DFT results

Task: estimate the r2SCAN result for Hf6TaIn5 (No. 65).
Answer: bulk resistivity times mean free path along the axis where the product is largest 26.8 ×10⁻¹⁶ Ω m²

Task: estimate the r2SCAN+rVV10 result for K3Pu2ZrSe6 (C2/m).
Answer: bulk resistivity times mean free path along the axis where the product is largest 497 ×10⁻¹⁶ Ω m² and charge-current spin polarization P_j 100 %